crystal & space group & functional & result \\
\hline
CsMn$_4$O$_8$ & C2/m, #12 & r2SCAN+U & elastic constant (C11) 199 GPa; elastic constant (C12) 44.4 GPa; elastic constant (C13) 9.2 GPa; elastic constant (C22) 228 GPa; elastic constant (C23) 9.5 GPa; elastic constant (C33) 51.8 GPa \\
Y2Ti2O7 & C2/m & r2SCAN & elastic constant (C11) 189 GPa; elastic constant (C12) 113 GPa; elastic constant (C13) 109 GPa; elastic constant (C22) 160 GPa; elastic constant (C23) 101 GPa; elastic constant (C33) 179 GPa \\
TiTaV$_2$O$_6$ & P1, #1 & r2SCAN+U & elastic constant (C11) 260 GPa; elastic constant (C12) 128 GPa; elastic constant (C13) 145 GPa; elastic constant (C22) 284 GPa; elastic constant (C23) 150 GPa; elastic constant (C33) 267 GPa \\
Ba3Ag4Al7 & C2/m & r2SCAN & elastic constant (C44) 33.7 GPa; elastic constant (C55) 13.1 GPa; elastic constant (C66) 29.8 GPa; elastic constant (C15) 10.0 GPa; elastic constant (C25) 3.9 GPa; elastic constant (C35) -2.5 GPa \\
Co$_3$Ir & Cmmm, #65 & r2SCAN & elastic constant (C44) 168 GPa; elastic constant (C55) 80.6 GPa; elastic constant (C66) 161 GPa \\
CaAuZn & Pnma, #62 & r2SCAN & elastic constant (C11) 82.0 GPa; elastic constant (C12) 49.9 GPa; elastic constant (C13) 48.7 GPa; elastic constant (C22) 95.4 GPa; elastic constant (C23) 76.2 GPa; elastic constant (C33) 89.6 GPa \\
CuAl$_7$ & Fm$\bar{3}$m, #225 & r2SCAN & elastic constant (C11) 155 GPa; elastic constant (C12) 71.6 GPa; elastic constant (C44) 62.2 GPa \\
Hf2Te3S & C2/m & r2SCAN+rVV10 & elastic constant (C46) -14.6 GPa \\
Mn5Co6As & Immm & r2SCAN & elastic constant (C11) 372 GPa; elastic constant (C12) 151 GPa; elastic constant (C13) 92.1 GPa; elastic constant (C22) 315 GPa; elastic constant (C23) 148 GPa; elastic constant (C33) 372 GPa \\
double perovskite Mn$_2$FeSbO$_6$ & - & r2SCAN+U & elastic constant (C11) 297 GPa; elastic constant (C12) 141 GPa; elastic constant (C13) 116 GPa; elastic constant (C22) 342 GPa; elastic constant (C23) 126 GPa; elastic constant (C33) 282 GPa \\
Ca$_3$Ir$_4$Sn$_4$ & I$\bar{4}$3m, #217 & r2SCAN & elastic constant (C11) 135 GPa; elastic constant (C12) 99.0 GPa; elastic constant (C44) 38.5 GPa \\
C$_{14}$H$_{10}$O$_2$ & P$\bar{1}$, #2 & r2SCAN+rVV10 & elastic constant (C24) -7.4 GPa; elastic constant (C25) 0.6 GPa; elastic constant (C26) 0.9 GPa; elastic constant (C34) -2.4 GPa; elastic constant (C35) -3.2 GPa; elastic constant (C36) 1.6 GPa \\
Ca$_3$P$_2$F & C2/c, #15 & r2SCAN & elastic constant (C46) -12.2 GPa \\
ordered FeAs$_{0.5}$P$_{0.5}$ & Pmc2$_1$, #26 & r2SCAN & elastic constant (C11) 201 GPa; elastic constant (C12) 62.1 GPa; elastic constant (C13) 47.2 GPa; elastic constant (C22) 255 GPa; elastic constant (C23) 70.2 GPa; elastic constant (C33) 272 GPa \\
pyrochlore Sm$_2$Sn$_2$O$_7$ & - & r2SCAN & elastic constant (C11) 318 GPa; elastic constant (C12) 119 GPa; elastic constant (C44) 98.1 GPa \\
Ag$_2$Cl$_{13}$ & P$\bar{1}$, #2 & r2SCAN+rVV10 & elastic constant (C24) -1.0 GPa; elastic constant (C25) -0.2 GPa; elastic constant (C26) 2.7 GPa; elastic constant (C34) -5.7 GPa; elastic constant (C35) -0.9 GPa; elastic constant (C36) 0.7 GPa \\
BaMgZn$_2$Ga$_2$ & P$\bar{3}$m1, #164 & r2SCAN & elastic constant (C11) 116 GPa; elastic constant (C12) 31.6 GPa; elastic constant (C13) 23.4 GPa; elastic constant (C33) 88.1 GPa; elastic constant (C44) 25.3 GPa; elastic constant (C14) 5.3 GPa \\
Ti$_4$SbPN$_2$ & P$\bar{6}$m2, #187 & r2SCAN & elastic constant (C11) 237 GPa; elastic constant (C12) 160 GPa; elastic constant (C13) 129 GPa; elastic constant (C33) 283 GPa; elastic constant (C44) 123 GPa \\
V$_5$GaGe$_2$ & I4/mcm, #140 & r2SCAN & elastic constant (C11) 307 GPa; elastic constant (C12) 73.3 GPa; elastic constant (C13) 55.6 GPa; elastic constant (C33) 281 GPa; elastic constant (C44) 86.9 GPa; elastic constant (C66) 105 GPa \\
HfSe & P$\bar{6}$m2, #187 & r2SCAN & elastic constant (C11) 205 GPa; elastic constant (C12) 86.6 GPa; elastic constant (C13) 101 GPa; elastic constant (C33) 252 GPa; elastic constant (C44) 130 GPa \\
Ti$_5$WC$_6$ & C2/m, #12 & r2SCAN & elastic constant (C46) 14.5 GPa \\
tetragonal MnFeAs & P4/nmm, #129 & r2SCAN & elastic constant (C11) 144 GPa; elastic constant (C12) 77.7 GPa; elastic constant (C13) 54.4 GPa; elastic constant (C33) 217 GPa; elastic constant (C44) 46.8 GPa; elastic constant (C66) 72.3 GPa \\
Cr$_2$VTe$_4$ & C2/m, #12 & r2SCAN & elastic constant (C11) 76.6 GPa; elastic constant (C12) 32.0 GPa; elastic constant (C13) 24.5 GPa; elastic constant (C22) 103 GPa; elastic constant (C23) 40.6 GPa; elastic constant (C33) 105 GPa \\
KCr$_5$S$_8$ & C2/m, #12 & r2SCAN & elastic constant (C11) 105 GPa; elastic constant (C12) 29.7 GPa; elastic constant (C13) 38.0 GPa; elastic constant (C22) 153 GPa; elastic constant (C23) 34.9 GPa; elastic constant (C33) 105 GPa \\